{"compound": "Co", "space_group": "Fm-3m", "system": "adsorbed atomic H on the (111) surface, unreconstructed, with the B step (close-packed, with a triangular microfacet), on the vicinal (332) surface with terraces 11.3 Å wide, one H per 7.3 Å of step, with H at the step, in an fcc hollow, bonded to 1 Co of the step's foot and 2 Co of the terrace", "method": "PBEsol", "magnetic moment on the H atom [μ_B]": 0.0}
{"compound": "cubic cobalt aluminide", "space_group": "Pm3̄m", "system": "interstitial Ar (Arᵢ) diffusion, under 1 bar of Ar, as if the solution stayed dilute and no compound formed", "method": "PBEsol + harmonic transition-state theory on rescaled r2SCAN geometries and vibrations", "remark": "not checked against measurements; run without spin, though r2SCAN would give the crystal moments; the small cell strains the interstitial, raising its energy; the small cell strains the saddle, raising its energy", "log₁₀ of the permeability Φ (atoms m⁻¹ s⁻¹) at 100 °C": -160.5, "log₁₀ of the permeability Φ (atoms m⁻¹ s⁻¹) at 400 °C": -82.1, "log₁₀ of the permeability Φ (atoms m⁻¹ s⁻¹) at 800 °C": -45.8}
{"compound": "interstitial hydrogen near the interface of SiO₂ with Si₀.₇₅Ge₀.₂₅(110) pseudomorphically strained to Si", "system": "0.3 Å into the Si0.75Ge0.25 from interface 1, bonded to 2 Si at charge +1, bonded to 1 Si at charge -1, Fermi level at the VBM of Si0.75Ge0.25, against H2 molecules", "method": "r2SCAN", "remark": "one site in one model; not checked against measurements", "E^f (q = +1) [eV]": 0.90, "E^f (q = -1) [eV]": 1.46}
{"compound": "cubic platinum dialuminide", "space_group": "Fm3̄m", "method": "RPBE on rescaled r2SCAN geometries", "remark": "not checked against measurements", "area-normalised bulk conductance in the ballistic limit ([100] direction, 300 K) [×10¹⁵ S/m²]": 0.899}
{"compound": "MoF₆* → MoF₅* + F* on tetragonal MoSi₂(112), Si-terminated, 6.5 CH₃ nm⁻² precoverage", "system": "1.24 nm² cell", "method": "RPBE//rev-vdW-DF2", "remark": "the layer has a lower arrangement that the search missed; the saddle has no imaginary mode on a rigid slab; the surface itself rearranges; the layer rearranges into a higher form than its reference, and a lower one may exist; may include a further rebuilding of the surface; the saddle is mainly another motion than the bond's breaking; the clean surface's value is doubtful", "ΔEa,app (covered − clean), with gas-phase reference states [eV]": 2.24}
{"compound": "clean GaAs(110)", "system": "reaction Si2H6(g) → SiH3* + SiH3* (dissociative adsorption; SiH3 goes to the Ga atom and SiH3 to the As atom) at two top atoms that face each other across a trough (bare Ga and bare As), 1.35 nm² cell", "method": "r2SCAN+rVV10", "remark": "this method missed its lab check on barriers", "activation energy from the adsorbed state [eV]": 1.60, "ΔETS with reactants at infinite separation as reference [eV]": 0.98, "reverse activation energy [eV]": 1.38, "overall activation energy, largest rise from any state to a later one [eV]": 1.60}
{"compound": "bare InAs (110) substrate", "system": "surface As atom (bonded to 3 In, and to Si of the adsorbate; 0.3 Å below the adsorbate-free surface's top heavy atom) beside the adsorbed product of the step SiMe3(NMe2) → SiMe3* + NMe2*, coverage 0.64 per nm²", "method": "PBEsol ΔSCF on r2SCAN+rVV10 geometries", "remark": "its lab check passed, but had no case like this; the product may have lower forms", "As 3d5/2 BE shift from the substrate signal [eV]": 0.17}
{"compound": "cation-codoped polar orthorhombic ZrO₂ containing Zn (3.12% of cation sites) and Mo (3.12% of cation sites)", "system": "stress-free, one quasi-random Zr30ZnMoO64 cell, lowest unconstrained path found for polarization reversal in 32 formula units", "method": "r2SCAN", "remark": "not checked against measurements", "polarization switching barrier [meV per formula unit]": 14.1}